{"compound": "Cs₂NaC₂O₆", "space_group": "R-3m, no. 166", "method": "r²SCAN", "absorption of a small sphere in water (400 to 700 nm) [μm²/μm³]": 2.1, "absorption of a small sphere in water (700 to 1350 nm) [μm²/μm³]": 4.7}
{"compound": "β-HgI₂O₆", "method": "r2SCAN+rVV10", "nearest neighbours (I–O) [Å]": 1.81, "nearest neighbours (Hg–O) [Å]": 2.22}
{"compound": "PtCoFeV", "space_group": "Pmmm, no. 47", "method": "r²SCAN", "net magnetic moment [μB/atom]": 0.47}
{"compound": "C₁₈H₁₆O₆", "space_group": "P-1, no. 2", "method": "r2SCAN+rVV10", "electron mass (at 2° from a) [m_e]": 1.8, "electron mass (at 5° from the normal to the ac plane) [m_e]": 13, "electron mass (at 2° from the normal to the ab plane) [m_e]": 48}
{"compound": "GeClF₃", "space_group": "P2₁, no. 4", "method": "r2SCAN+rVV10", "electron mass (at 3° from the normal to the bc plane) [m_e]": 0.59, "electron mass (along b) [m_e]": 0.77, "electron mass (at 3° from c) [m_e]": 0.91}
{"compound": "MnCu₂SiS₄", "space_group": "I-42m, no. 121", "method": "r²SCAN", "bulk over shear modulus": 2.67, "longitudinal sound speed [km/s]": 5.69, "transverse sound speed [km/s]": 2.84, "mean sound speed [km/s]": 3.19, "Debye temperature [K]": 360, "minimum lattice thermal conductivity [W/(m K)]": 0.91}
{"compound": "ZnPt₃La₂", "space_group": "Fmmm, no. 69", "method": "r²SCAN", "mean Bader basin volume (La) [Å³]": 21.0, "mean Bader basin volume (Pt) [Å³]": 25.9, "mean Bader basin volume (Zn) [Å³]": 15.9}
{"compound": "Ra₂CdP₃O₁₁", "space_group": "Imm2, no. 44", "method": "r²SCAN", "formation energy [eV/atom]": -2.57}
{"compound": "Au₂Zr", "space_group": "I4/mmm, no. 139", "method": "r²SCAN", "volume [Å³/atom]": 18.8}
{"compound": "Ni₁₂Pr₂As₇", "space_group": "P-6, no. 174", "method": "r²SCAN", "mean Bader charge (Pr) [e]": 1.54, "mean Bader charge (Ni) [e]": 0.04, "mean Bader charge (As) [e]": -0.51}
{"compound": "YNbO₈Se₂", "space_group": "Cmce, no. 64", "method": "r²SCAN", "hole mass (along b) [m_e]": 1.2, "hole mass (along a) [m_e]": 1.7}
{"compound": "VSnSr₂O₆", "space_group": "P2₁/c, no. 14", "method": "r2SCAN+U", "site moments (V) [μB]": 0.80}
{"compound": "AlPdLa₄", "space_group": "P2₁/m, no. 11", "method": "r²SCAN", "width of hyperbolic range [eV]": 0.00, "mean interband ε2 from 800 to 2500 nm": 45}
{"compound": "GaY₆Te₃S₂", "space_group": "C2/m, no. 12", "method": "r2SCAN+rVV10", "colour CIELAB (L*)": 63, "colour CIELAB (a*)": 3, "colour CIELAB (b*)": 5, "colour CIELAB (C*)": 5}
{"compound": "ZnMn₃CN", "space_group": "P-3m1, no. 164", "method": "r²SCAN", "field gradient Vzz (N) [×10²¹ V/m²]": -0.56, "field gradient's asymmetry (N)": 0.50, "quadrupole coupling size (N) [MHz]": 0.279, "highest NQR line (N) [MHz]": 0.244}
{"compound": "YRh5Sb2", "space_group": "Immm", "method": "r²SCAN", "states at the Fermi level [per eV per atom]": 0.66}